DFT results

## (110) GeNb2Ni2Si surface (space group Pmc2_1, orthorhombic), 9.8 Å thick film
LDA results
density of states within about 0.2 eV of the Fermi level: 0.775 states/eV per atom

## Cd3ZnS3Te (space group P3m1), Mn substituting for Zn, 1 in 4
HSE06 results
theoretical widest gap near the Fermi level: 0.705 eV
theoretical gap between filled and empty levels: 0.705 eV
net spin moment of the cell: 5 μB
largest spin moment on one atom: 4.505 μB

## CsCl-type AlRh, lead-on-rhodium substitution (Pb(Rh)), 1 out of 16
r2SCAN results
substitution energy: 6.08 eV

## HP-clinoenstatite MgO3Si, bismuth-on-silicon substitution (Bi(Si)), 1 out of 8
SOGGA results
remark: doubtful: it includes the strain energy of another functional's geometry
substitution energy: 7.46 eV